Calculated properties

crystal, case, method, remark, result
amorphous In-Ga-Zn oxide (In:Ga:Zn = 2:1:2), "O atom (bonded to 3 In; 2.79 Å from the defect) at interstitial H (charge -1; as H on metal; nearest metals Ga at 1.7 Å, In at 1.9 Å, In at 3.0 Å, Ga at 3.0 Å and In at 3.2 Å)", HSE06 on r2SCAN geometries, such values missed their lab check; a learned potential made the glass; usually not the lowest form at this charge, ¹⁷O quadrupole coupling C_Q (eQV_zz/h) 3.86 MHz
alpha-quartz silica, "Cr-on-Si substitution (CrSi), spin-3/2 center with charge -1 and roughly C2 symmetry", r2SCAN on HSE06 geometries, -, spin population summed over all Cr atoms 2.71 electrons; spin population summed over all O atoms 0.25 electrons; spin population summed over all Si atoms 0.04 electrons